[r2SCAN+rVV10] β-Si3N4(0001) with 6.0 F and 6.0 NH per nm², etch step (*N)2(*NH)SiF + FNO(g) → (*N)2SiF2 + *NH(NO) (FNO breaking the Si-N back bond (to *NH)), 1.50 nm² cell: dipole change Δμ per cell along the outward surface normal (adsorbed-product state minus starting surface) = -0.37 e Å
[r2SCAN+rVV10] otherwise clean AlN(10-10), reaction OH* → O* + H* (decomposition of an adsorbed fragment; the group's H moves to a surface N atom that is three or more bonds from its site, and its O atom bonds to a surface Al atom that is two bonds from its site) at two bonded surface atoms (Al-OH and N-H), 1.23 nm² cell: change in the outward cell dipole on forming the adsorbed products, relative to the surface before the step = 0.03 e Å
[r2SCAN+rVV10] Si(100)(2×1) with two I atoms per dimer (one on each Si), etch step (*Si)2(*SiI)SiI + H2O(g) → (*Si)2(*SiI)Si(OH) + HI(g) (H2O replacing I), lateral cell size: 1.18 nm² (remark: includes the strain of a crowded layer): difference in outward supercell dipole between the transition state and the starting surface (TS minus surface) = -0.18 e Å, Hirshfeld partial charge on the reacting silicon in the transition state = 0.14 e, Hirshfeld partial charge on the reacting iodine in the transition state = -0.25 e, Hirshfeld partial charge on the reacting oxygen in the transition state = -0.16 e, Hirshfeld partial charge on the reacting hydrogen in the transition state = 0.08 e, post-reaction outward dipole of the simulation cell minus that of the pre-reaction surface (any gas-phase product excluded) = 0.00 e Å